the reaction CCCHCHCC* → CCHCHCC* + C* on Rh(100) was studied in harmonic transition-state theory on rev-vdW-DF2 (remark: this method missed its lab check on barriers), where its 200 °C forward rate constant, log10(k/s⁻¹) equals 0.1, its 300 °C forward rate constant, log10(k/s⁻¹) equals 2.5, its 400 °C forward rate constant, log10(k/s⁻¹) equals 4.2 and its log₁₀(k_−1/s⁻¹), reverse step, per site with θ = 1 for each reacting adsorbate, T = 300 °C equals -0.1.
Within harmonic transition-state theory on r²SCAN+rVV10//rev-vdW-DF2, the reaction Mo(cyclo[CCHCHCHCH])CpCl2* → MoCpCl2* + cyclo[CCHCHCHCH]* on Mo(110) (remark: the same calculation in rev-vdW-DF2 missed its lab check on barriers; an adsorbate's ring lies on the surface, and has nearly left its metal) is found to have a 200 °C forward rate constant, log10(k/s⁻¹) of 2.2, a 300 °C forward rate constant, log10(k/s⁻¹) of 4.1 and a 400 °C forward rate constant, log10(k/s⁻¹) of 5.4.
the Ir(hfac)(CO)₂* → Ir(hfac)(CO)* + CO* step on an iridium(111) surface precovered with 15.5 zinc atoms per nm² (1.61 nm² cell, hfac: hexafluoroacetylacetonate) was studied in harmonic transition-state theory on r²SCAN+rVV10//rev-vdW-DF2 (remark: the same calculation in rev-vdW-DF2 missed its lab check on clean surfaces' barriers; may be too fast, as any rise to the separated fragments isn't counted), where its 200 °C forward rate constant, log10(k/s⁻¹) equals -0.3, its 300 °C forward rate constant, log10(k/s⁻¹) equals 2.1, its 400 °C forward rate constant, log10(k/s⁻¹) equals 3.7 and its log10 of the reactive sticking coefficient at 300 °C equals -1.6.
Within harmonic transition-state theory on r²SCAN+rVV10//rev-vdW-DF2, CH₃OH* → CH₃* + OH* on CO-precovered Ru(0001) (9.8 CO/nm²) (1.02 nm² cell) (remark: the same calculation in rev-vdW-DF2 missed its lab check on clean surfaces' barriers; the barrier may be too high, as the path starts above the reactants' lowest state) is found to have a 200 °C forward rate constant, log10(k/s⁻¹) of -6.3, a 300 °C forward rate constant, log10(k/s⁻¹) of -2.7, a 400 °C forward rate constant, log10(k/s⁻¹) of -0.1, a log₁₀(k_−1/s⁻¹), reverse step, per site with θ = 1 for each reacting adsorbate, T = 300 °C of -8.3 and a log10 of the probability of reaction per impinging gas molecule at 300 °C, provided the layer does not block it of -10.0.
the reaction RuCl2(CO)3* + AlH2* → RuCl(CO)3* + AlH2Cl* on Al/Ru-terminated RuAl(110) was studied in harmonic transition-state theory on optB88-vdW//rev-vdW-DF2 (remark: the same calculation in rev-vdW-DF2 missed its lab check on barriers), where its log10 of the forward rate constant in s⁻¹ at 200 °C, per site at unit coverages equals 5.4, its log10 of the forward rate constant in s⁻¹ at 300 °C, per site at unit coverages equals 6.8, its log10 of the forward rate constant in s⁻¹ at 400 °C, per site at unit coverages equals 7.8 and its log₁₀(k_−1/s⁻¹), reverse step, per site with θ = 1 for each reacting adsorbate, T = 300 °C equals -5.8.
the reaction SiBr3Cl* → SiBr3* + Cl* on Mo/Si-terminated tetragonal MoSi2(110) was studied in harmonic transition-state theory on optB88-vdW//rev-vdW-DF2 (remark: the same calculation in rev-vdW-DF2 missed its lab check on barriers; the barrier may be too low, as DFT didn't follow the whole path), where its 200 °C forward rate constant, log10(k/s⁻¹) equals 8.2, its 300 °C forward rate constant, log10(k/s⁻¹) equals 9.0, its 400 °C forward rate constant, log10(k/s⁻¹) equals 9.5, its log₁₀(k_−1/s⁻¹), reverse step, per site with θ = 1 for each reacting adsorbate, T = 300 °C equals 4.9 and its log10 of the reactive sticking coefficient at 300 °C equals 0.0.
C₂H₆* dissociation to 2 CH₃* on the Al termination of NiAl(100) was studied in harmonic transition-state theory on optB88-vdW//rev-vdW-DF2 (remark: the same calculation in rev-vdW-DF2 missed its lab check on barriers), where its 200 °C forward rate constant, log10(k/s⁻¹) equals -8.2, its 300 °C forward rate constant, log10(k/s⁻¹) equals -4.6, its 400 °C forward rate constant, log10(k/s⁻¹) equals -2.0, its log₁₀(k_−1/s⁻¹), reverse step, per site with θ = 1 for each reacting adsorbate, T = 300 °C equals -14.6 and its log10 of the reactive sticking coefficient at 300 °C equals -16.2.